Compound  System  Theory  Remark  O K-edge XAS peak cross-section (1st of 2 peaks) [Mb]  O K-edge XAS peak cross-section (peak 2 of 2) [Mb]
low-density amorphous InGaZnO4 (5.53 g/cm³)  O atom (neighbours Ga at 1.88 Å (which has 4 O), Ga at 1.91 Å (4 O), Zn at 2.06 Å (4 O), Zn at 2.40 Å (4 O); 2.29 Å from the defect) at an O vacancy (charge 0; the missing O was bonded to 1 In, 1 Ga and 1 Zn; nearest metals Zn at 2.2 Å, In at 2.2 Å, Ga at 2.6 Å, Zn at 3.2 Å and Zn at 3.3 Å), 1 eV broadening, energy scale calibrated to ZnO's measured peak  r2SCAN with half a core hole  not checked against measurements; a learned potential made the glass; it may ionize in a larger cell  1.64  0.44